DFT results

PBE run on Hf5Al2C3 (R-3m), neutral C vacancy (site 2 of 2), 30 atoms per supercell, pure elements as reference (remark: doubtful) finished: energy of formation = 3.32 eV
vdW-DF2 run on Au3AgIn (P3m1), neutral Au antisite on the Ag site, 30 atoms per supercell, pure elements as reference (remark: doubtful: it includes the strain energy of another functional's geometry) finished: energy of formation = 0.18 eV